DFT results

a-InGaZnO (In:Ga:Zn = 10:1:1), O atom (bonded to 3 In; 2.86 Å from the defect) at an O vacancy holding one H (charge -1; as H on metal; the missing O was bonded to 3 In; nearest metals In at 2.1 Å, In at 2.2 Å, In at 2.4 Å, Ga at 2.9 Å and In at 3.5 Å)
functional: r2SCAN meta-GGA
remark: not checked against measurements; a learned potential made the glass; it may ionize in a larger cell; metals trap two of the electrons, and in HSE06 such forms are almost never as stable as charge +1; includes a lasting rearrangement of the glass; without the cell's charged background, about 0.2 eV higher per unit of positive charge; with the core hole its sign may differ
initial-state chemical shift of the O 1s binding energy from its mean in the defect-free film: -0.45 eV
ΔEB(O 1s, initial state) with respect to the same site in the defect-free cell: 0.40 eV

a-InGaZnO (In:Ga:Zn = 2:1:1), O atom (bonded to 2 In, 1 Ga and 1 Zn; 3.86 Å from the defect) at interstitial H (charge -1; as a hydroxyl; nearest metals In at 2.6 Å, In at 2.7 Å, Zn at 2.8 Å, Ga at 2.8 Å and Zn at 3.2 Å)
functional: r2SCAN meta-GGA
remark: not checked against measurements; a learned potential made the glass; it may ionize in a larger cell; metals trap two of the electrons, and in HSE06 such forms are almost never as stable as charge +1; without the cell's charged background, about 0.2 eV higher per unit of positive charge; with the core hole its sign may differ
initial-state chemical shift of the O 1s binding energy from its mean in the defect-free film: 0.12 eV
ΔEB(O 1s, initial state) with respect to the same site in the defect-free cell: -0.23 eV

amorphous InGaZnO4, O atom (bonded to 1 In and 2 Zn; 3.00 Å from the defect) at interstitial H (charge +1; as a hydroxyl; nearest metals Zn at 2.5 Å, Ga at 2.5 Å, In at 2.6 Å, In at 3.4 Å and In at 3.4 Å)
functional: r2SCAN meta-GGA
remark: not checked against measurements; a learned potential made the glass; without the cell's charged background, about 0.2 eV higher per unit of positive charge; with the core hole its sign may differ
initial-state chemical shift of the O 1s binding energy from its mean in the defect-free film: -0.59 eV
ΔEB(O 1s, initial state) with respect to the same site in the defect-free cell: 0.15 eV

non-crystalline In-Zn oxide of metal composition In:Zn = 1:1, O atom (bonded to 2 In and 2 Zn; 3.30 Å from the defect) at an O vacancy holding one H (charge +1; as H on metal; the missing O was bonded to 1 In and 3 Zn; nearest metals Zn at 1.9 Å, Zn at 2.0 Å, Zn at 2.1 Å, Zn at 2.7 Å and In at 3.0 Å)
functional: r2SCAN meta-GGA
remark: not checked against measurements; a learned potential made the glass; includes a lasting rearrangement of the glass; without the cell's charged background, about 0.2 eV higher per unit of positive charge; with the core hole its sign may differ
initial-state chemical shift of the O 1s binding energy from its mean in the defect-free film: 0.06 eV
ΔEB(O 1s, initial state) with respect to the same site in the defect-free cell: -0.11 eV

a-InGaZnO (In:Ga:Zn = 2:1:2), O atom (bonded to 2 Ga and 1 Zn; 3.00 Å from the defect) at an O vacancy holding one H (charge +1; as H on metal; the missing O was bonded to 1 In, 1 Ga and 2 Zn; nearest metals Zn at 2.0 Å, Zn at 2.0 Å, Ga at 2.2 Å, In at 2.9 Å and Zn at 3.1 Å)
functional: r2SCAN meta-GGA
remark: not checked against measurements; a learned potential made the glass; includes a lasting rearrangement of the glass; without the cell's charged background, about 0.2 eV higher per unit of positive charge; with the core hole its sign may differ
initial-state chemical shift of the O 1s binding energy from its mean in the defect-free film: 0.60 eV
ΔEB(O 1s, initial state) with respect to the same site in the defect-free cell: 0.36 eV

a-InGaZnO (In:Ga:Zn = 1:3:2), O atom (bonded to 2 In and 1 Ga; 3.45 Å from the defect) at interstitial H (charge +1; as a hydroxyl; nearest metals Ga at 2.4 Å, In at 2.7 Å, In at 2.7 Å, Ga at 3.0 Å and Zn at 3.3 Å)
functional: r2SCAN meta-GGA
remark: not checked against measurements; a learned potential made the glass; without the cell's charged background, about 0.2 eV higher per unit of positive charge; with the core hole its sign may differ
initial-state chemical shift of the O 1s binding energy from its mean in the defect-free film: -0.18 eV
ΔEB(O 1s, initial state) with respect to the same site in the defect-free cell: 0.39 eV

a-InGaZnO (In:Ga:Zn = 3:1:1), O atom (bonded to 2 In, 1 Ga and 1 Zn; 3.55 Å from the defect) at an O vacancy holding one H (charge +1; as H on metal; the missing O was bonded to 3 In; nearest metals In at 2.1 Å, In at 2.1 Å, In at 2.1 Å, Ga at 3.5 Å and In at 3.8 Å)
functional: r2SCAN meta-GGA
remark: not checked against measurements; a learned potential made the glass; without the cell's charged background, about 0.2 eV higher per unit of positive charge; with the core hole its sign may differ
initial-state chemical shift of the O 1s binding energy from its mean in the defect-free film: -0.42 eV
ΔEB(O 1s, initial state) with respect to the same site in the defect-free cell: 0.02 eV

a-InGaZnO (In:Ga:Zn = 1:1:4), O atom (bonded to 1 In and 3 Zn; 3.55 Å from the defect) at interstitial H (charge +1; as a hydroxyl; nearest metals Zn at 2.4 Å, Zn at 2.4 Å, Zn at 2.5 Å, Zn at 2.7 Å and Zn at 2.8 Å)
functional: r2SCAN meta-GGA
remark: not checked against measurements; a learned potential made the glass; without the cell's charged background, about 0.2 eV higher per unit of positive charge; with the core hole its sign may differ
initial-state chemical shift of the O 1s binding energy from its mean in the defect-free film: 0.42 eV
ΔEB(O 1s, initial state) with respect to the same site in the defect-free cell: 0.15 eV

non-crystalline In-Zn oxide of metal composition In:Zn = 1:3, O atom (bonded to 3 In and 1 Zn; 3.59 Å from the defect) at an O vacancy holding one H (charge -1; as H on metal; the missing O was bonded to 1 In and 3 Zn; nearest metals Zn at 2.0 Å, Zn at 2.1 Å, Zn at 2.4 Å, In at 2.5 Å and Zn at 3.1 Å)
functional: r2SCAN meta-GGA
remark: not checked against measurements; a learned potential made the glass; it may ionize in a larger cell; metals trap two of the electrons, and in HSE06 such forms are almost never as stable as charge +1; includes a lasting rearrangement of the glass; without the cell's charged background, about 0.2 eV higher per unit of positive charge; with the core hole its sign may differ
initial-state chemical shift of the O 1s binding energy from its mean in the defect-free film: 0.39 eV
ΔEB(O 1s, initial state) with respect to the same site in the defect-free cell: 0.09 eV

a-InGaZnO (In:Ga:Zn = 4:1:1), O atom (bonded to 3 In and 1 Zn; 2.63 Å from the defect) at an O vacancy holding two H (charge +2; as one H on metal and a hydroxyl; the missing O was bonded to 3 In and 1 Zn; nearest metals Zn at 1.9 Å, In at 2.1 Å, In at 2.2 Å, In at 2.4 Å and In at 3.6 Å)
functional: r2SCAN meta-GGA
remark: not checked against measurements; a learned potential made the glass; without the cell's charged background, about 0.2 eV higher per unit of positive charge; with the core hole its sign may differ
initial-state chemical shift of the O 1s binding energy from its mean in the defect-free film: 0.15 eV
ΔEB(O 1s, initial state) with respect to the same site in the defect-free cell: 0.33 eV

a-InGaZnO (In:Ga:Zn = 1:2:1), O atom (bonded to 2 Ga and 1 Zn; 3.19 Å from the defect) at interstitial H (charge -1; as a hydroxyl; nearest metals Ga at 2.5 Å, Ga at 2.6 Å, Zn at 2.6 Å, In at 2.8 Å and Ga at 2.8 Å)
functional: r2SCAN meta-GGA
remark: not checked against measurements; a learned potential made the glass; it may ionize in a larger cell; metals trap two of the electrons, and in HSE06 such forms are almost never as stable as charge +1; without the cell's charged background, about 0.2 eV higher per unit of positive charge; with the core hole its sign may differ
initial-state chemical shift of the O 1s binding energy from its mean in the defect-free film: -0.15 eV
ΔEB(O 1s, initial state) with respect to the same site in the defect-free cell: -0.03 eV

amorphous In-Ga-Zn oxide (In:Ga:Zn = 3:1:2), O atom (bonded to 3 In; 3.82 Å from the defect) at an O vacancy holding one H (charge -1; as H on metal; the missing O was bonded to 2 In and 2 Zn; nearest metals In at 1.3 Å, In at 1.7 Å, In at 2.8 Å, Zn at 3.8 Å and Ga at 3.8 Å)
functional: r2SCAN meta-GGA
remark: not checked against measurements; a learned potential made the glass; metals trap two of the electrons, and in HSE06 such forms are almost never as stable as charge +1; without the cell's charged background, about 0.2 eV higher per unit of positive charge; with the core hole its sign may differ
initial-state chemical shift of the O 1s binding energy from its mean in the defect-free film: -0.17 eV
ΔEB(O 1s, initial state) with respect to the same site in the defect-free cell: 0.08 eV

a-InGaZnO (In:Ga:Zn = 1:4:1), O atom (bonded to 1 In, 2 Ga and 1 Zn; 2.47 Å from the defect) at an O vacancy (charge +2; the missing O was bonded to 3 Ga; nearest metals Ga at 1.8 Å, Ga at 2.1 Å, Ga at 2.3 Å, In at 2.8 Å and Ga at 3.3 Å)
functional: r2SCAN meta-GGA
remark: not checked against measurements; a learned potential made the glass; includes a lasting rearrangement of the glass; without the cell's charged background, about 0.2 eV higher per unit of positive charge; with the core hole its sign may differ
initial-state chemical shift of the O 1s binding energy from its mean in the defect-free film: 0.64 eV
ΔEB(O 1s, initial state) with respect to the same site in the defect-free cell: 0.59 eV

non-crystalline In-Ga oxide of metal composition In:Ga = 3:1, O atom (bonded to 4 In; 3.51 Å from the defect) at an O vacancy (charge +2; the missing O was bonded to 3 In; nearest metals In at 2.2 Å, In at 2.3 Å, In at 2.3 Å, In at 3.6 Å and In at 3.6 Å)
functional: r2SCAN meta-GGA
remark: not checked against measurements; a learned potential made the glass; without the cell's charged background, about 0.2 eV higher per unit of positive charge; with the core hole its sign may differ
initial-state chemical shift of the O 1s binding energy from its mean in the defect-free film: 0.18 eV
ΔEB(O 1s, initial state) with respect to the same site in the defect-free cell: 0.03 eV

glassy Ga2O3, O atom (bonded to 3 Ga; 2.55 Å from the defect) (the lower in shift of 2 such) at an O vacancy holding one H (charge -1; as H on metal; the missing O was bonded to 3 Ga; nearest metals Ga at 1.6 Å, Ga at 1.9 Å, Ga at 2.4 Å, Ga at 3.2 Å and Ga at 3.5 Å)
functional: r2SCAN meta-GGA
remark: not checked against measurements; a learned potential made the glass; metals trap two of the electrons, and in HSE06 such forms are almost never as stable as charge +1; without the cell's charged background, about 0.2 eV higher per unit of positive charge; with the core hole its sign may differ
initial-state chemical shift of the O 1s binding energy from its mean in the defect-free film: 0.16 eV
ΔEB(O 1s, initial state) with respect to the same site in the defect-free cell: 0.34 eV

amorphous Ga-Zn oxide (Ga:Zn = 1:5), O atom (bonded to 1 Ga and 2 Zn; 3.99 Å from the defect) at an O vacancy holding one H (charge -1; as H on metal; the missing O was bonded to 1 Ga and 2 Zn; nearest metals Zn at 1.8 Å, Zn at 2.1 Å, Zn at 2.7 Å, Zn at 2.7 Å and Ga at 2.9 Å)
functional: r2SCAN meta-GGA
remark: not checked against measurements; a learned potential made the glass; metals trap two of the electrons, and in HSE06 such forms are almost never as stable as charge +1; without the cell's charged background, about 0.2 eV higher per unit of positive charge; with the core hole its sign may differ
initial-state chemical shift of the O 1s binding energy from its mean in the defect-free film: -0.41 eV
ΔEB(O 1s, initial state) with respect to the same site in the defect-free cell: 0.05 eV